First-principles data

Compound & Symmetry & System & Theory & Debye characteristic temperature from elastic data [K] & expt. \\
\hline
Rh$_2$CuAl & P4/mmm & - & PBEsol & 433.5 & - \\
AlBN2 & P-4m2 & - & PBEsol & 1197 & - \\
AlB2-type hafnium diboride & - & - & PBEsol & 722.0 & Debye temperature 499 K (calorimetric, low-temperature heat capacity) \\
hcp rhenium & P6$_3$/mmc & at 2 GPa & PBEsol & 404.2 & Re (P63/mmc) at ambient pressure: Debye temperature 430 K (low-temperature value) \\
CdIn$_2$ & Fm$\bar{3}$m & - & PBEsol & 105.3 & - \\
HfMoCO & P3m1 & - & PBEsol & 500.2 & - \\
AlB$_2$P$_3$ & I$\bar{4}$m2 & - & PBE & 799.9 & - \\
Cs$_3$NaF$_4$ & Pm$\bar{3}$m & - & PBEsol & 194.2 & - \\
InScN$_2$ & P$\bar{4}$m2 & - & PBEsol & 395.5 & - \\
GaAlN$_2$ & R3m & - & PBEsol & 722.7 & - \\
HfNbB$_2$ & R$\bar{3}$m & - & r²SCAN & 512.4 & - \\
ZrTaCN & P4/mmm & - & PBEsol & 619.1 & - \\
TiIr$_3$ & I4/mmm & - & r²SCAN & 436.4 & - \\
ZrNbSi2 & R-3m & - & r²SCAN & 416.4 & - \\
BeCuS$_2$ & P$\bar{4}$m2 & - & PBEsol & 418.2 & - \\
magnesium germanium nitride (MgGeN$_2$) & P3m1 & +3% biaxial strain in the (0001) plane & PBEsol & 570.3 & - \\
wurtzite aluminum nitride & P6$_3$mc & at 4.5 GPa & PBEsol & 915.2 & AlN (wurtzite, P63mc) at ambient pressure: Debye temperature 1150 K \\
4H-Au & P63/mmc & - & r²SCAN & 136.6 & Au (fcc, Fm-3m): Debye temperature 170 K (298 K) \\
V & Im-3m & - & PBEsol & 342.0 & Debye temperature 380 K (calorimetric, low-temperature limit) \\
TiVC$_2$ & P$\bar{4}$m2 & - & PBEsol & 557.0 & - \\
CaScGeH & P$\bar{6}$m2 & - & LDA & 354.5 & - \\
SrCaS$_2$ & P4/mmm & - & LDA & 398.0 & - \\
VRuSi & F$\bar{4}$3m & - & PBEsol & 326.4 & - \\
osmium (Os) & P6$_3$/mmc & at 6 GPa & PBEsol & 494.2 & Os (P63/mmc) at ambient pressure: Debye temperature 500 K (0 K) \\
NbSiC2 & P-4m2 & - & PBEsol & 417.4 & - \\
HfBe & Cmmm & - & PET-OMAD-S (machine-learned potential) & 362.9 & - \\
AuAg$_2$In & P3m1 & - & PBEsol & 181.9 & - \\
NbTa$_2$ & P$\bar{3}$m1 & - & PBEsol & 268.0 & - \\
GaBP$_2$ & P3m1 & - & PBEsol & 611.0 & - \\
TiAgAl$_2$ & I$\bar{4}$m2 & - & PBEsol & 414.1 & - \\
Zr$_3$HfN$_4$ & Cmmm & - & PBEsol & 615.4 & - \\
AgCuSn & R3m & - & PBEsol & 198.8 & - \\